HSE run on TaPb2CGe2 (I-4m2, No. 119) finished: atomic volume = 22.7 Å3/atom
LAK run on Ni2In-type Zr2Al finished: atomic volume = 21.3 Å3/atom
GGA-PBEsol run on RbK2ScCl6 (R-3, No. 148), +1.5% [11-20] uniaxial strain finished: atomic volume = 31.5 Å3/atom
r2SCAN+SOC run on rock-salt hafnium(IV) carbide (Fm-3m, No. 225) finished: atomic volume = 12.5 Å3/atom
r2SCAN+rVV10 run on NiAsTe (P3m1, No. 156) finished: atomic volume = 19.7 Å3/atom
HSE run on Rb2WOCl5 (I4mm, No. 107) finished: atomic volume = 28.3 Å3/atom
GGA-PBEsol run on ordered KGa0.5Al0.5O2 (P2/m, No. 10) finished: atomic volume = 11.6 Å3/atom
WC run on ordered PbSe0.6Te0.4 (Immm, No. 71) finished: atomic volume = 30.9 Å3/atom